First-principles data

Q: What does r²SCAN give for Zn on Ti's site in anatase TiO2 (space group I41/amd) (net spin 1 μB at charge +1 and 0 μB at charge 0) (remark: the same atoms are lower as another defect; such values missed their lab check)?
A: The energy of the effective phonon mode at charge +1, 1D configuration coordinate for the +1/0 transition is 34 meV, the relaxation energy in charge state 0, from the equilibrium geometry of charge state +1 is 1.23 eV, the Huang–Rhys S of the final charge state 0 after a vertical transition at the geometry of charge state +1 is 26, the energy of the effective phonon mode at charge 0, 1D configuration coordinate for the +1/0 transition is 42 meV and the 0 K emission peak width (FWHM) for capture of a CBM electron by the +1 charge state is 0.59 eV.

Task: estimate the r²SCAN result for Sn on Ga's site next to Zn on Ga's site in InGaZnO4 (space group P2/m) (with its cations ordered, net spin 1 μB at charge +1 and 0 μB at charge 0) (remark: one charge would lose its carrier to a band; depends on the cell's size; such values missed their lab check).
Answer: energy of the effective phonon mode at charge +1, 1D configuration coordinate for the +1/0 transition 27 meV, relaxation energy in charge state 0, from the equilibrium geometry of charge state +1 0.32 eV, Huang–Rhys S of the final charge state 0 after a vertical transition at the geometry of charge state +1 5.6, energy of the effective phonon mode at charge 0, 1D configuration coordinate for the +1/0 transition 34 meV and 0 K emission peak width (FWHM) for capture of a CBM electron by the +1 charge state 0.34 eV

Q: What does DD-r²SCAN give for the complex formed by an arsenic vacancy defect and a tellurium substitutional on arsenic in zinc-blende gallium(III) arsenide (space group F-43m) (spin-polarized, total moment 1 μB at charge state +1 and 0 μB at charge state 0) (remark: one charge is never the lowest (negative U); one vibration describes it poorly; such values missed their lab check)?
A: The energy of the effective phonon mode at charge +1, 1D configuration coordinate for the +1/0 transition is 9 meV, the Huang–Rhys S of the final charge state 0 after a vertical transition at the geometry of charge state +1 is 42, the energy of the effective phonon mode at charge 0, 1D configuration coordinate for the +1/0 transition is 12 meV and the 0 K emission peak width (FWHM) for capture of a CBM electron by the +1 charge state is 0.08 eV.

Q: What does HSE06 give for an aluminum substitutional on hafnium in polar orthorhombic hafnium dioxide (space group Pca2$_{1}$) (spin-polarized, total moment 1 μB at charge state 0 and 0 μB at charge state -1) (remark: the same atoms are lower as another defect; such values missed their lab check)?
A: The energy of the effective phonon mode at charge 0, 1D configuration coordinate for the 0/-1 transition is 27 meV, the relaxation energy in charge state -1, from the equilibrium geometry of charge state 0 is 1.50 eV, the Huang–Rhys S of the final charge state -1 after a vertical transition at the geometry of charge state 0 is 42, the energy of the effective phonon mode at charge -1, 1D configuration coordinate for the 0/-1 transition is 31 meV and the 0 K emission peak width (FWHM) for capture of a CBM electron by the 0 charge state is 0.57 eV.

Task: estimate the r²SCAN result for the complex formed by a substitutional tellurium impurity and a substitutional antimony impurity in elemental silicon-I (spin-polarized, total moment 1 μB at charge state +2 and 0 μB at charge state +1) (remark: it has rearranged away from the named sites; the pair isn't bound at some charges; one vibration describes it poorly; such values missed their lab check).
Answer: energy of the effective phonon mode at charge +2, 1D configuration coordinate for the +2/+1 transition 8 meV, Huang–Rhys S of the final charge state +1 after a vertical transition at the geometry of charge state +2 20 and energy of the effective phonon mode at charge +1, 1D configuration coordinate for the +2/+1 transition 10 meV

Task: estimate the DD-r²SCAN result for the complex formed by a magnesium substitutional on gallium and a beryllium substitutional on gallium in wurtzite gallium(III) nitride (spin-polarized, total moment 1 μB at charge state -1 and 0 μB at charge state -2) (remark: the pair isn't bound at some charges; such values missed their lab check).
Answer: energy of the effective phonon mode at charge -1, 1D configuration coordinate for the -1/-2 transition 42 meV, relaxation energy in charge state -2, from the equilibrium geometry of charge state -1 0.75 eV, Huang–Rhys S of the final charge state -2 after a vertical transition at the geometry of charge state -1 14, energy of the effective phonon mode at charge -2, 1D configuration coordinate for the -1/-2 transition 49 meV and 0 K emission peak width (FWHM) for capture of a CBM electron by the -1 charge state 0.49 eV

Task: estimate the HSE06 result for an iron substitutional on zirconium in monoclinic zirconium oxide (space group P2$_{1}$/c) (spin-polarized, total moment 4 μB at charge state 0 and 5 μB at charge state -1) (remark: the spin is unsure; such values missed their lab check).
Answer: energy of the effective phonon mode at charge 0, 1D configuration coordinate for the 0/-1 transition 34 meV, relaxation energy in charge state -1, from the equilibrium geometry of charge state 0 1.25 eV, Huang–Rhys S of the final charge state -1 after a vertical transition at the geometry of charge state 0 31, energy of the effective phonon mode at charge -1, 1D configuration coordinate for the 0/-1 transition 35 meV and 0 K emission peak width (FWHM) for capture of a CBM electron by the 0 charge state 0.61 eV

Task: estimate the HSE06 result for a lithium substitutional on magnesium in rock-salt magnesia (spin-polarized, total moment 1 μB at charge state 0 and 0 μB at charge state -1) (remark: such values missed their lab check).
Answer: energy of the effective phonon mode at charge 0, 1D configuration coordinate for the 0/-1 transition 50 meV, relaxation energy in charge state -1, from the equilibrium geometry of charge state 0 1.17 eV, Huang–Rhys S of the final charge state -1 after a vertical transition at the geometry of charge state 0 16, energy of the effective phonon mode at charge -1, 1D configuration coordinate for the 0/-1 transition 65 meV and 0 K emission peak width (FWHM) for capture of a CBM electron by the 0 charge state 0.73 eV

Q: What does r²SCAN give for a nitrogen substitutional on oxygen in rhombohedral lanthanum aluminum oxide (space group R-3c) (total spin moment of 0 μB in the +3 charge state and 1 μB in the +2 charge state, with a metastable structure in the +2 charge state) (remark: it has rearranged away from the named sites; one charge is never the lowest (negative U); one vibration describes it poorly; such values missed their lab check)?
A: The energy of the effective phonon mode at charge +3, 1D configuration coordinate for the +3/+2 transition is 54 meV and the energy of the effective phonon mode at charge +2, 1D configuration coordinate for the +3/+2 transition is 35 meV.

Q: What does r²SCAN give for Zr on Si's site next to a vacancy of Si in α-quartz SiO2 (space group P3221) (net spin 1 μB at charge +1 and 0 μB at charge 0) (remark: such values missed their lab check)?
A: The energy of the effective phonon mode at charge +1, 1D configuration coordinate for the +1/0 transition is 21 meV, the relaxation energy in charge state 0, from the equilibrium geometry of charge state +1 is 1.71 eV, the Huang–Rhys S of the final charge state 0 after a vertical transition at the geometry of charge state +1 is 47, the energy of the effective phonon mode at charge 0, 1D configuration coordinate for the +1/0 transition is 31 meV and the 0 K emission peak width (FWHM) for capture of a CBM electron by the +1 charge state is 0.65 eV.